With mBJ, we obtain for Li2YAlO4 (I-42m) a hole mass (harmonic mean over directions) of 2.485 m_e. With DFT-r2SCAN, we obtain for ordered Sr0.5Ca0.5Cl2 (Cmmm) a hole mass (harmonic mean over directions) of 2.401 m_e. Calculations on BaSr2Cd2O5 (C2/m) with PBEsol+D3 (remark: doubtful) yield a hole mass (harmonic mean over directions) of 1.443 m_e. With DFT-r2SCAN, we obtain for Tl2AgIrCl6 (P-3m1) a hole mass (harmonic mean over directions) of 1.934 m_e.